Calculated properties

A (110) slab of Cr3Si4 in I4/mmm, No. 139 (4.3-Å-thick slab) was studied in mBEEF, where its net magnetic moment equals 0.27 μB per atom.
A (010) slab of Co5Ga6Ni in Cmmm, No. 65 (18.1-Å-thick slab) was studied in SOGGA, where its net magnetic moment equals 0.04 μB per atom.
Within DFT (PBEsol), Cl2F2KV in P4/mmm, No. 123 is found to have a net magnetic moment of 0.33 μB per atom.
Within DFT (PBEsol), a (100) slab of Cu2MnNi in I-4m2, No. 119 (7.2-Å-thick slab) is found to have a net magnetic moment of 1.09 μB per atom.
Within rVV10, an atomically thin sheet of BrO2U in Cmcm, No. 63 (1 layer thick) is found to have a net magnetic moment of 0.25 μB per atom.
Within hybrid DFT (HSE06), a (100) slab of Co2Ga2Sr in P4/nmm, No. 129 (4.2-Å-thick slab) is found to have a net magnetic moment of 0.62 μB per atom.
A (111) surface slab of GaTi3 (thickness ≈ 9 Å, Al substituted for the outermost Ga) was studied in DFT (r2SCAN), where its net magnetic moment equals 0.38 μB per atom.
AgAlCo6Cu6 in Pm, No. 6 was studied in DFT (PBEsol), where its net magnetic moment equals 0.69 μB per atom.
Within DFT (r2SCAN), the (10-10) surface of MnPtF6 in R-3 (7.6 Å film) (remark: not the ground state) is found to have a net magnetic moment of 0.53 μB per atom.
A (110) slab of O8Ru3Sr2 in C2/m, No. 12 (16.2-Å-thick slab) was studied in DFT (PBEsol), where its net magnetic moment equals 0.09 μB per atom.
An atomically thin sheet of BrCrSe in Pmmn, No. 59 (2-layer) was studied in r²SCAN+rVV10, where its net magnetic moment equals 1.00 μB per atom.
NiRh2 in P-3m1, No. 164 was studied in DFT (PBEsol), where its net magnetic moment equals 0.21 μB per atom.
A (11-20) slab of AlB2-type Si2U (8.0-Å-thick slab) was studied in DFT (PBEsol), where its net magnetic moment equals 0.56 μB per atom.
VAl5 in P6322 was studied in hybrid DFT (HSE06), where its net magnetic moment equals 0.17 μB per atom.
A (11-20) slab of FeSbZr in P63mc, No. 186 (6.5-Å-thick slab) was studied in DFT (r2SCAN), where its net magnetic moment equals 0.66 μB per atom.
Within WC, a (11-20) slab of AgCo3 in P-6m2, No. 187 (6.4-Å-thick slab) is found to have a net magnetic moment of 1.29 μB per atom.